{"compound": "alpha-quartz SiO2", "space_group": "P3221", "system": "S on O's site next to S on O's site, charge 0", "method": "r2SCAN", "Bader atomic charge at a single Si site (distance to defect centre: 2.1 Å) [e]": 3.11, "Bader atomic charge at a single Si site (distance to defect centre: 2.3 Å) [e]": 3.11, "O Bader charge (mean of 2 atoms, 2.5 Å from defect centre) [e]": -1.62, "Bader atomic charge at a single Si site (distance to defect centre: 2.6 Å) [e]": 3.12, "Bader atomic charge at a single O site (distance to defect centre: 2.6 Å) [e]": -1.62, "Bader atomic charge at a single O site (distance to defect centre: 3.2 Å) [e]": -1.61}